DFT results

compound, space group, case, theory, remark, result
tetragonal AlPt₃, "I4/mcm, #140", "W substitutional on Pt (site 1 of 2), 16.7% W doping", r²SCAN, -, "cell length a 5.561 Å; c 7.740 Å; ⟨d_NN⟩ (dopant site, 12-fold coordination) 2.766 Å; ΔV/V (per-atom volumes) 1.396 %"
Y2ScH3I6, Cm, -, rVV10, doubtful, electron effective mass 1.41 mₑ
monoclinic PbLa₄GeI₄, "C2/m, #12", -, MACE-MPA-0+D3(BJ) (machine-learned potential), -, G_VRH 12.51 GPa; VRH Young's modulus 32.30 GPa; highest Γ-point phonon frequency of the simulation cell 156.8 cm⁻¹; mixing enthalpy with respect to R-3m La₂PbI₂ and R-3m La₂GeI₂ 2.484 meV per atom; Poisson's ratio (Voigt–Reuss–Hill average) 0.291
1T-SiTe₂, "P-3m1, #164", "Bi substitutional on Te, 1 of 36 replaced", r2SCAN+rVV10, doubtful, "near-Fermi-level density of states (DOS, window half-width ≈ 0.4 eV) 0.367 states/eV per atom"
cubic Pt₅Pu, "F-43m, #216", "Au substitutional on Pt (6-fold site), 1 of 20 replaced", GGA-PBEsol, not the ground state, "cell length a 7.430 Å; ⟨d_NN⟩ (dopant site, 6-fold coordination) 2.650 Å; ΔV/V (per-atom volumes) 0.605 %"
orthorhombic Pd₃V₂, "Cmcm, #63", -, MS-B86bl, -, computed VBM–CBM gap 0.00 eV
trigonal Sn₃Ge₄C, "P3m1, #156", "neutral vacancy on the C sublattice, 32-atom host supercell", r²SCAN, doubtful: a label or description may not fit the structure that was computed, mean radial displacement of the defect's first coordination shell (positive outward) -1.334 Å
orthorhombic W₂TaHfSi₂, "Fmm2, #42", -, r²SCAN, -, "near-Fermi-level density of states (DOS, window half-width ≈ 0.2 eV) 0.673 states/eV per atom"
orthorhombic Ga₅AlCu₂La₂, "Amm2, #38", -, r²SCAN, -, formation energy -0.58 eV/atom
fcc Cu, -, "substitutional Rh atom, 1 of 27 replaced", LDA, doubtful, "near-Fermi-level density of states (DOS, window half-width ≈ 0.4 eV) 0.297 states/eV per atom"
tetragonal NiHf₄Si, "P4/mcc, #124", "Al substitutional on Ni, 1 of 4 replaced", GGA-PBEsol, -, substitution energy 0.45 eV
trigonal Zn₂MgSrSi₂(11-20) surface, "P-3m1, #164", 8.4-Å-thick slab, MS-PBEl, -, vacuum work function 3.19 eV